RPA@r2SCAN run on rhombohedral vanadium diboride (VB2) (R-3m) finished: enthalpy of formation = -0.3 eV per atom [measured: VB2 (P6/mmm): formation enthalpy -48.7 kcal/mol, or -0.704 eV/atom (298 K)]
HSE06 run on trigonal In7Sb2 (P-31m) (remark: without LO-TO splitting) finished: highest phonon wavenumber at q = 0 (without LO–TO splitting) = 97 cm^-1
r2SCAN run on monoclinic Sr6S5Se (C2/m) finished: theoretical band-gap energy = 2.9 eV
rVV10 run on SbAsS3 (Pmn21) (remark: without LO-TO splitting) finished: highest phonon wavenumber at q = 0 (without LO–TO splitting) = 345 cm^-1
r2SCAN run on rhombohedral HgSc4As4S (R3m) (remark: without LO-TO splitting) finished: highest phonon wavenumber at q = 0 (without LO–TO splitting) = 381 cm^-1
PBEsol run on tetragonal Hf2TiC3 (I4/mmm), on the lattice of Ta2TiC3 finished: density of electronic states g(E) within roughly 0.2 eV on either side of the Fermi level = 0.129 states/eV per atom
PBEsol run on rhombohedral YSc3C2 (R-3m) finished: enthalpy of formation = -0.4 eV per atom
PBEsol run on rhombohedral TiTaCuC (R3m), on the lattice of TiTaAuC finished: ρλ figure of merit for basal-plane transport = 25.02 10⁻¹⁶ Ω m², c-axis resistivity–mean free path product = 40.40 10⁻¹⁶ Ω m²
revTPSS run on orthorhombic ordered Mg0.875Zn0.125O (Pmmm) (remark: doubtful: it includes the strain energy of another functional's geometry) finished: enthalpy of formation = -2.6 eV per atom
rVV10 run on tetragonal Sc3MgGa2 (P4/mmm) (remark: doubtful: it includes the strain energy of another functional's geometry) finished: enthalpy of formation = -0.4 eV per atom
r2SCAN run on CrMo2Fe6Si3 (Immm) (remark: doubtful: it relaxed to a cell whose proportions differ from the given one's by over 8%) finished: lowest zone-center optical phonon frequency (negative if imaginary) = -192.3 cm^-1
r2SCAN+D3(BJ)-ATM run on tetragonal K2MgSiS4 (I-42m) finished: me* = 0.59 m₀
vdW-DF-cx run on tetragonal CuTiP2 (P4/nmm) finished: enthalpy of formation = -0.7 eV per atom
r2SCAN run on orthorhombic ordered Ga0.25Al0.75P0.75Sb0.25 (Pmm2) finished: enthalpy of formation = -0.5 eV per atom
r2SCAN run on tetragonal ordered BaZr0.5Hf0.5O3 (P4/mmm) finished: cell volume per atom = 15 Å³/atom
r2SCAN run on Ga4Te3Se3 (P1), at 6 GPa finished: εs = 12
PBEsol run on trigonal YSc3In2N6 (P3m1) finished: C13 = 98.20 GPa, C33 = 374.9 GPa, C44 = 111.1 GPa, polycrystalline Poisson's ratio ν (Hill average) = 0.235, isotropic aggregate VP = 7.640 km s⁻¹, shear sound speed (polycrystalline) = 4.495 km s⁻¹
PBEsol run on TiIr2 (Cmmm) finished: mass per unit volume = 16.74 g/cm^3, average nearest-neighbor distance ⟨dNN⟩ = 2.664 Å, unit cell dimension a = 3.842 Å, b-axis lattice constant = 11.81 Å, c lattice constant = 3.781 Å, average distance from the Ir site to its 12 nearest neighbors = 2.718 Å
r2SCAN run on Mo2BGa (P63/mmc) finished: mass per unit volume = 8.364 g/cm^3, average nearest-neighbor distance ⟨dNN⟩ = 2.296 Å, unit cell dimension a = 3.136 Å, c lattice constant = 12.70 Å, average distance from the Ga site to its 6 nearest neighbors = 2.688 Å
PET-OMat-S (machine-learned potential) run on cubic NaLaAuSb (F-43m) finished: cell volume per atom = 27 Å³/atom
MGGAC run on monoclinic Zr4Pt4PbGeSn2 (Cm) (remark: doubtful) finished: me* = 0.79 m₀
r2SCAN+rVV10 run on trigonal ordered Hf0.25Zr0.75S0.25Te1.75 (P3m1) finished: unit cell dimension a = 3.940 Å, c lattice constant = 26.67 Å, mass per unit volume = 6.379 g/cm^3, average nearest-neighbor distance ⟨dNN⟩ = 2.842 Å
r2SCAN run on cubic Li2ZnSi (F-43m) finished: enthalpy of formation = -0.3 eV per atom
PET-OMAD-S (machine-learned potential) run on monoclinic Ga2Al2NP3 (C2) finished: enthalpy of formation = -0.5 eV per atom
HSE06 run on tetragonal B2NP (P-4m2), -1.5% biaxial strain in the (110) plane finished: theoretical band-gap energy = 2.0 eV
HISS run on Ca2La4Sn2AsN (I4/mmm) finished: density of electronic states g(E) within roughly 0.2 eV on either side of the Fermi level = 0.438 states/eV per atom
LDA run on tetragonal Mn3FeAl4 (P4/mmm), +3% biaxial strain in the (110) plane finished: density of electronic states g(E) within roughly 0.2 eV on either side of the Fermi level = 0.856 states/eV per atom, spin polarization near EF = -28.82 %, maximum local spin moment = 1.980 μ_B
SOGGA run on K2GeMoN4 (I-4) finished: me* = 1.12 m₀
PBEsol run on tetragonal Ti3C2N (I4/mmm) finished: lowest zone-center optical phonon frequency (negative if imaginary) = 258.2 cm^-1, phonon contribution to the basal-plane electrical resistivity at 300 K = 14.38 micro-ohm cm, phonon-limited resistivity along the c axis at 300 K = 12.97 micro-ohm cm, electron-phonon mass enhancement parameter λ = 0.382, electron mean free path at 300 K = 8.993 nm
PBEsol run on tetragonal ordered Zn0.5Cd0.5O (P4/mmm), +3.6% uniaxial strain along [001] finished: density of electronic states g(E) within roughly 0.2 eV on either side of the Fermi level = 0.071 states/eV per atom, energy relative to the unstrained structure = 5.510 meV per atom, uniaxial stress (tension positive) = 4.131 GPa
HSE06 run on tetragonal CaAg2Ge2 (I4/mmm), -1% uniaxial strain along [110] finished: density of electronic states g(E) within roughly 0.2 eV on either side of the Fermi level = 0.264 states/eV per atom, energy relative to the unstrained structure = 0.508 meV per atom, uniaxial stress (tension positive) = -0.684 GPa
PBEsol run on SrPtO3 (Imma), -1% biaxial strain in the (100) plane finished: theoretical band-gap energy = 0.2 eV